Simulation summary

DFT (r2SCAN) run on Mg2SiO4 in No. 1 finished: formation energy = -2.83 eV atom⁻¹; vs expt.: Mg2SiO4 (Pnma): formation enthalpy = -512.6 kcal/mol, or -3.176 eV/atom (298 K)
r2SCAN+rVV10 run on Ca2SnS4 in P21/m finished: formation energy = -1.41 eV atom⁻¹
r2SCAN+rVV10 run on WZrSe4 in No. 149 finished: formation energy = -1.09 eV atom⁻¹
SCAN run on MoLa2O6 in No. 121 finished: calculated density = 5.28 g/cc
DFT (r2SCAN) run on Ta2ON2 in No. 62 finished: magnetic moment = 0.00 μB/atom
r2SCAN+U run on Ni3IrO5 in C2/c finished: atomic volume = 10.2 Å3/atom
DFT (r2SCAN) run on NiCa3Si6 in No. 160 finished: formation energy = -0.48 eV atom⁻¹
r2SCAN+rVV10 run on SiCO4 in No. 164 finished: formation energy = -2.18 eV atom⁻¹